Calculated properties

r²SCAN run on Co₃Ir (P6̄m2) finished: Co 3d partial density of states at the Fermi level per eV per Co atom = 0.74, Ir 5d partial density of states at the Fermi level per eV per Ir atom = 0.72
r²SCAN run on Co₃W (I4/mmm) finished: W 5d partial density of states at the Fermi level per eV per W atom = 0.36, Co 3d partial density of states at the Fermi level per eV per Co atom = 0.51